Crystal & Space group & Method & Remark & Result \\
\hline
TiV3W8 & No. 115 & PET-OMat-S (machine-learned potential) & - & G_VRH 73.04 GPa; Young's modulus (Voigt–Reuss–Hill average) 196.5 GPa; stiffness matrix element C11 317.8 GPa; stiffness matrix element C12 140.6 GPa; stiffness matrix element C13 174.8 GPa; stiffness matrix element C33 283.4 GPa \\
YAgO2 & No. 194 & DFT (r2SCAN) & - & G_VRH 30.33 GPa; Young's modulus (Voigt–Reuss–Hill average) 83.69 GPa; stiffness matrix element C11 179.3 GPa; stiffness matrix element C12 62.90 GPa; stiffness matrix element C13 78.34 GPa \\
Nb2Ti3Mo4 & No. 164 & SevenNet-l3i5 (machine-learned potential) & - & G_VRH 36.49 GPa; Young's modulus (Voigt–Reuss–Hill average) 102.1 GPa; stiffness matrix element C11 218.7 GPa; stiffness matrix element C12 151.2 GPa; stiffness matrix element C13 143.0 GPa; stiffness matrix element C33 203.0 GPa \\
BaMgAg2P2O8 & No. 147 & SevenNet-0 (machine-learned potential) & - & G_VRH 33.88 GPa; Young's modulus (Voigt–Reuss–Hill average) 89.36 GPa; stiffness matrix element C11 151.9 GPa; stiffness matrix element C12 80.56 GPa; stiffness matrix element C13 51.54 GPa; stiffness matrix element C33 98.93 GPa \\
Rb2Sc2Bi2Se & No. 139 & PET-OMat-S (machine-learned potential) & - & G_VRH 14.41 GPa; Young's modulus (Voigt–Reuss–Hill average) 35.75 GPa; stiffness matrix element C11 81.49 GPa; stiffness matrix element C12 16.71 GPa; stiffness matrix element C13 4.89 GPa; stiffness matrix element C33 25.89 GPa \\
TaNi7 & Fm-3m & MACE-MPA-0 (machine-learned potential) & - & G_VRH 82.86 GPa; Young's modulus (Voigt–Reuss–Hill average) 220.0 GPa; stiffness matrix element C11 270.4 GPa; stiffness matrix element C12 184.3 GPa; stiffness matrix element C44 128.2 GPa; isotropic Poisson ratio (VRH) 0.328 \\
Zr2Sn & No. 140 & PET-OMat-S (machine-learned potential) & - & G_VRH 67.73 GPa; Young's modulus (Voigt–Reuss–Hill average) 167.8 GPa; stiffness matrix element C11 189.6 GPa; stiffness matrix element C12 60.69 GPa; stiffness matrix element C13 65.58 GPa; stiffness matrix element C33 202.8 GPa \\
Ce2NOCl & No. 156 & SevenNet-l3i5 (machine-learned potential) & - & G_VRH 30.89 GPa; Young's modulus (Voigt–Reuss–Hill average) 81.23 GPa; stiffness matrix element C11 127.2 GPa; stiffness matrix element C12 65.29 GPa; stiffness matrix element C13 44.03 GPa; stiffness matrix element C33 105.5 GPa \\
purple plague (AuAl2) & Fm-3m & PET-OMAD-S (machine-learned potential) & - & G_VRH 36.29 GPa; Young's modulus (Voigt–Reuss–Hill average) 97.29 GPa; stiffness matrix element C11 133.2 GPa; stiffness matrix element C12 85.84 GPa; stiffness matrix element C44 48.33 GPa; isotropic Poisson ratio (VRH) 0.340 \\
Lu3SiN & No. 63 & MACE-MPA-0 (machine-learned potential) & - & G_VRH 68.15 GPa; Young's modulus (Voigt–Reuss–Hill average) 170.2 GPa; isotropic Poisson ratio (VRH) 0.249; longitudinal sound velocity vl (polycrystalline) 4.527 km/s; transverse elastic wave velocity in the polycrystal 2.617 km/s; θD from the mean sound velocity 324.6 K \\
Sc3Ni2Cu & No. 164 & MACE-MPA-0 (machine-learned potential) & - & G_VRH 43.40 GPa; Young's modulus (Voigt–Reuss–Hill average) 113.5 GPa; stiffness matrix element C11 154.2 GPa; stiffness matrix element C12 68.44 GPa; stiffness matrix element C13 71.78 GPa; stiffness matrix element C33 150.2 GPa \\
FeCo9Pd2 & No. 156 & PET-OMat-S (machine-learned potential) & - & G_VRH 82.84 GPa; Young's modulus (Voigt–Reuss–Hill average) 210.5 GPa; stiffness matrix element C11 280.8 GPa; stiffness matrix element C12 109.8 GPa; stiffness matrix element C13 75.05 GPa; stiffness matrix element C33 294.1 GPa \\
Cu2CdSnSe4 & No. 39 & PET-OMAD-S (machine-learned potential) & - & G_VRH 16.34 GPa; Young's modulus (Voigt–Reuss–Hill average) 44.72 GPa; ω_max(Γ) of the simulation cell 222.5 cm^-1; energy difference ΔE with respect to the I-4 ordered configuration 53.91 meV atom⁻¹; isotropic Poisson ratio (VRH) 0.369; longitudinal sound velocity vl (polycrystalline) 3.681 km/s \\
Mn5CoSi6 & Immm & SevenNet-0 (machine-learned potential) & not the ground state & G_VRH 61.49 GPa; Young's modulus (Voigt–Reuss–Hill average) 167.6 GPa; isotropic Poisson ratio (VRH) 0.363; longitudinal sound velocity vl (polycrystalline) 7.507 km/s; transverse elastic wave velocity in the polycrystal 3.479 km/s; θD from the mean sound velocity 487.8 K \\
FrKLiAuTe2 & No. 156 & PET-MAD-S 1.6 (machine-learned potential) & - & G_VRH 13.79 GPa; Young's modulus (Voigt–Reuss–Hill average) 34.70 GPa; stiffness matrix element C11 55.82 GPa; stiffness matrix element C12 25.10 GPa; stiffness matrix element C13 8.79 GPa; stiffness matrix element C33 32.26 GPa \\
MnNi2 & No. 11 & SevenNet-0 (machine-learned potential) & - & G_VRH 50.79 GPa; Young's modulus (Voigt–Reuss–Hill average) 138.2 GPa; isotropic Poisson ratio (VRH) 0.361; longitudinal sound velocity vl (polycrystalline) 5.266 km/s; transverse elastic wave velocity in the polycrystal 2.457 km/s; θD from the mean sound velocity 366.6 K \\
Pt2Cu7 & P-31m & SevenNet-l3i5 (machine-learned potential) & - & G_VRH 52.12 GPa; Young's modulus (Voigt–Reuss–Hill average) 143.4 GPa; stiffness matrix element C11 283.8 GPa; stiffness matrix element C12 158.8 GPa; stiffness matrix element C13 135.4 GPa; stiffness matrix element C33 295.5 GPa \\
ScBiTe & P4/nmm & PET-OMAD-S (machine-learned potential) & - & G_VRH 29.07 GPa; Young's modulus (Voigt–Reuss–Hill average) 75.53 GPa; stiffness matrix element C11 104.2 GPa; stiffness matrix element C12 68.56 GPa; stiffness matrix element C13 27.91 GPa; stiffness matrix element C33 110.8 GPa \\
PbGeS2 & No. 123 & DFT (PBEsol) & - & G_VRH 38.85 GPa; Young's modulus (Voigt–Reuss–Hill average) 97.11 GPa; stiffness matrix element C11 113.8 GPa; stiffness matrix element C12 66.31 GPa; stiffness matrix element C13 13.37 GPa; stiffness matrix element C33 168.6 GPa \\
Ga4As3Bi & No. 215 & DFT (PBEsol) & - & G_VRH 33.19 GPa; Young's modulus (Voigt–Reuss–Hill average) 84.02 GPa; stiffness matrix element C11 91.86 GPa; stiffness matrix element C12 43.74 GPa; stiffness matrix element C44 41.17 GPa; isotropic Poisson ratio (VRH) 0.266 \\
MgBe3Se4 & P-43m & PET-OMAD-S (machine-learned potential) & - & G_VRH 34.85 GPa; Young's modulus (Voigt–Reuss–Hill average) 89.08 GPa; stiffness matrix element C11 101.0 GPa; stiffness matrix element C12 49.79 GPa; stiffness matrix element C44 42.87 GPa; isotropic Poisson ratio (VRH) 0.278 \\
Zr3Te2Se & R32 & DFT (PBEsol) & - & G_VRH 66.57 GPa; Young's modulus (Voigt–Reuss–Hill average) 166.6 GPa; stiffness matrix element C11 156.4 GPa; stiffness matrix element C12 66.32 GPa; stiffness matrix element C13 91.91 GPa; stiffness matrix element C33 215.3 GPa \\
Ti2CoCu & No. 123 & EAM (force field) & - & G_VRH 32.27 GPa; Young's modulus (Voigt–Reuss–Hill average) 88.91 GPa; stiffness matrix element C11 131.2 GPa; stiffness matrix element C12 113.8 GPa; stiffness matrix element C13 118.5 GPa; stiffness matrix element C33 124.0 GPa \\
Cd8S5SeTe2 & No. 10 & MACE-MPA-0 (machine-learned potential) & - & G_VRH 23.66 GPa; Young's modulus (Voigt–Reuss–Hill average) 62.37 GPa; isotropic Poisson ratio (VRH) 0.318; longitudinal sound velocity vl (polycrystalline) 3.768 km/s; transverse elastic wave velocity in the polycrystal 1.945 km/s; θD from the mean sound velocity 227.5 K \\
In2GaBSb4 & No. 121 & DFT (r2SCAN) & - & G_VRH 31.10 GPa; Young's modulus (Voigt–Reuss–Hill average) 78.36 GPa; stiffness matrix element C11 82.26 GPa; stiffness matrix element C12 38.21 GPa; stiffness matrix element C13 39.94 GPa; stiffness matrix element C33 89.14 GPa \\
Ba2Ir2Al7Ga & No. 10 & MACE-MPA-0 (machine-learned potential) & - & G_VRH 32.89 GPa; Young's modulus (Voigt–Reuss–Hill average) 84.72 GPa; isotropic Poisson ratio (VRH) 0.288; longitudinal sound velocity vl (polycrystalline) 4.361 km/s; transverse elastic wave velocity in the polycrystal 2.380 km/s; θD from the mean sound velocity 282.6 K \\
Co3Fe2Pt & No. 156 & MACE-MPA-0 (machine-learned potential) & - & G_VRH 67.11 GPa; Young's modulus (Voigt–Reuss–Hill average) 179.8 GPa; stiffness matrix element C11 337.4 GPa; stiffness matrix element C12 143.2 GPa; stiffness matrix element C13 106.1 GPa; stiffness matrix element C33 300.6 GPa \\
CaZrN2 & P4/nmm & PET-OMat-S (machine-learned potential) & - & G_VRH 26.06 GPa; Young's modulus (Voigt–Reuss–Hill average) 72.54 GPa; isotropic Poisson ratio (VRH) 0.392 \\
Zr2VCr2N5 & R3m & SevenNet-l3i5 (machine-learned potential) & - & G_VRH 72.05 GPa; Young's modulus (Voigt–Reuss–Hill average) 198.5 GPa; stiffness matrix element C11 378.1 GPa; stiffness matrix element C12 259.6 GPa; stiffness matrix element C13 217.2 GPa; stiffness matrix element C33 316.2 GPa \\
Sr2Pd4Si3 & No. 119 & PET-OMat-S (machine-learned potential) & - & G_VRH 27.46 GPa; Young's modulus (Voigt–Reuss–Hill average) 74.02 GPa; stiffness matrix element C11 119.2 GPa; stiffness matrix element C12 45.23 GPa; stiffness matrix element C13 69.42 GPa; stiffness matrix element C33 132.3 GPa \\
BeZnHg4S2Se4 & No. 8 & PET-OMat-S (machine-learned potential) & - & G_VRH 19.56 GPa; Young's modulus (Voigt–Reuss–Hill average) 52.03 GPa; isotropic Poisson ratio (VRH) 0.330; longitudinal sound velocity vl (polycrystalline) 3.358 km/s; transverse elastic wave velocity in the polycrystal 1.690 km/s; θD from the mean sound velocity 192.0 K \\
Li2ThBi2 & P-3m1 & PET-OMat-S (machine-learned potential) & - & G_VRH 22.66 GPa; Young's modulus (Voigt–Reuss–Hill average) 55.83 GPa; stiffness matrix element C11 76.70 GPa; stiffness matrix element C12 13.28 GPa; stiffness matrix element C13 20.47 GPa; stiffness matrix element C33 53.10 GPa \\